First-principles data

HSE06 predicts that BaMnCl4 (I41/amd) has a computed direct band gap of 5.83 eV. HSE06 predicts that ScCsP2Se3S4 (C2) has a computed direct band gap of 2.64 eV and a computed E_gap with SO coupling of 2.62 eV. HSE06 predicts that K2NdP5O15 (Cc) (remark: 4f levels left out) has a computed direct band gap of 7.28 eV. HSE06 gives Sc6PoO12 (R-3) a computed direct band gap of 3.39 eV, a computed E_gap with SO coupling of 3.43 eV and a computed direct band gap with SOC of 3.43 eV. HSE06 predicts that RuFeLi4O6 (C2) has a computed direct band gap of 2.52 eV. HSE06 predicts that CdN2H6S (C2/c) has a computed direct band gap of 3.56 eV and a computed E_gap with SO coupling of 2.91 eV. HSE06 gives FeMgGe2O6 (P2_1/c) a computed direct band gap of 1.90 eV. HSE06 predicts that PuNa2SbTe4 (P2/m) has a computed direct band gap of 1.38 eV. HSE06 gives C7H8AgN3O4 (P-1) a computed direct band gap of 4.10 eV and a computed E_gap with SO coupling of 4.01 eV. HSE06 predicts that FeSr3O4F (I4/mcm) has a computed direct band gap of 4.48 eV. HSE06 gives Y4O4Te3 (Amm2) a computed direct band gap of 1.06 eV, a computed E_gap with SO coupling of 1.06 eV and a computed direct band gap with SOC of 1.07 eV. r²SCAN predicts that ReK5O6 (C2/m) has a computed direct band gap of 2.85 eV and a computed E_gap with SO coupling of 2.75 eV. HSE06 predicts that K3Tl(SeO4)2 (P-3m1) has a computed direct band gap of 5.13 eV, a computed E_gap with SO coupling of 4.66 eV and a computed direct band gap with SOC of 4.98 eV. HSE06 gives CuGeSiP3 (Cm) a computed direct band gap of 0.43 eV, a computed E_gap with SO coupling of 0.37 eV and a computed direct band gap with SOC of 0.43 eV. HSE06 gives TlCsF3 (Fm-3m) a computed direct band gap of 3.90 eV, a computed E_gap with SO coupling of 3.30 eV and a computed direct band gap with SOC of 3.89 eV. HSE06 gives Ni5Ta3Sb5 (C2) a computed direct band gap of 1.08 eV, a computed E_gap with SO coupling of 0.76 eV and a computed direct band gap with SOC of 1.04 eV.